Computed values

Q: What does r²SCAN give for F at the asymmetric 104° grain boundary (2 -3 5)/(-1 0 -1) in MnP-type NiSi (lowest arrangement found, 3.16 solute atoms per nm²) (remark: the solute changed the boundary's structure; may depend on the cell's size)?
A: The min. F-Si interatomic distance, d_min is 1.60 Å, the average Bader charge of the F solute atoms is -0.90 e and the average volume of the Voronoi polyhedra around the F solute atoms is 15.2 Å³.